DFT results

Task: estimate the WC result for Cu3Co2Ni [P4/mmm].
Answer: DOS near EF (about ±0.2 eV) 1.099 states/eV per atom, spin polarization ratio near the Fermi energy -61.19 % and maximum atom-resolved spin moment 1.784 Bohr magnetons

Task: estimate the PBE result for TiVO4 [Cm] (biaxial ε∥ = +2.4%, (010) plane).
Answer: largest V–ligand distance in the first coordination shell 2.195 Å and εzz (z normal to the (010) plane) -1.841 %

Task: estimate the PBE result for ordered Hf0.5Zr0.5N [P-6m2].
Answer: formation energy -1.92 eV/atom

Q: What does Tersoff (force field) give for ordered Ge0.625Si0.375 [P3m1] (under uniaxial strain of +1.6% in the [1-100] direction)?
A: The strain energy Es is 2.469 meV atom⁻¹ and the uniaxial tensile stress (negative in compression) is 2.289 GPa.

Task: estimate the r2SCAN result for Ta3Al [Pm-3n].
Answer: DOS near EF (about ±0.2 eV) 1.259 states/eV per atom

Q: What does PET-OMAD-S (machine-learned potential) give for SnSi2O6 [C2]?
A: The cell volume per atom is 14.2 Å^3/atom.

Task: estimate the PBE result for marcasite FeTe2 [Pnnm] (-3% uniaxial strain along [010]).
Answer: lowest optical phonon frequency at Γ (imaginary shown as negative) 112.0 1/cm

Q: What does PBEsol give for tetragonal lanthanum oxyfluoride (-3.6% strain along the [110] axis, no transverse cell relaxation)?
A: The lowest optical phonon frequency at Γ (imaginary shown as negative) is 127.0 1/cm, the mean high-frequency relative permittivity is 3.686 and the static refractive index n(0) averaged over directions is 1.920.

Task: estimate the PBEsol result for Cs2NaFeF6 [Fm-3m] (-4.5% (001) biaxial strain, out-of-plane dimension fixed).
Answer: avg. NN distance rNN 2.174 Å, minimum first-shell coordination distance d_min of F 1.940 Å and largest F–ligand distance in the first coordination shell 1.968 Å

Q: What does MS2 give for WReSe4 [P2_1/m] (pressurized to 6 GPa)?
A: The DOS near EF (about ±0.4 eV) is 0.297 states/eV per atom.

Task: estimate the PBEsol result for In3V3N8 [P-6] (-2.4% biaxial strain in the (0001) plane, other dimensions held) (remark: doubtful: the gap is so narrow that the bands may be crossed or inverted).
Answer: calculated Eg^dir 0.748 eV

Task: estimate the PET-OMat-S (machine-learned potential) result for ordered NiGe0.25Si0.75 [Pm] ([001], [100] shear strain component = +1.12%).
Answer: strain energy Es 0.562 meV atom⁻¹ and shear component of the stress tensor 1.294 GPa

Q: What does PBE give for europium(II) carbonate (EuCO3) [R3m] (keeping the BaCO3 lattice)?
A: The lowest optical phonon frequency at Γ (imaginary shown as negative) is -121.2 1/cm.

Q: What does PET-MAD-S 1.6 (machine-learned potential) give for magnesium oxide (MgO) [Fm-3m] (under uniaxial strain of +1% in the [111] direction)?
A: The strain energy Es is 1.071 meV atom⁻¹ and the uniaxial tensile stress (negative in compression) is 3.624 GPa.

Q: What does SCAN give for Ta2VTiSi4 [Pmm2] (+6.75% shear strain between [010] and [001])?
A: The calculated electronic band gap is 0.00 eV.

Task: estimate the GFN1-xTB (tight binding) result for ordered Ge0.875Si0.125 [Cmm2] (+2% (001) biaxial strain, out-of-plane dimension fixed).
Answer: strain energy Es 8.640 meV atom⁻¹ and mean in-plane stress σ∥ (positive = tensile) 2.803 GPa